Simulation summary

Crystal & System & Method & Remark & Fermi level above the 4H-SiC VBM at which charge states +2 and +1 have equal formation energy [eV] \\
\hline
Si on C's site near the interface of nitrided SiO2 on the polar faces of 4H-SiC & 5.8 Å into the 4H-SiC from interface 2, the C face, (000-1), of 4H-SiC against nitrided SiO2, at a site bonded to 4 Si & TASK & one site in one model; one charge is only metastable; the same calculation in HSE06 missed its lab check & -0.39 \\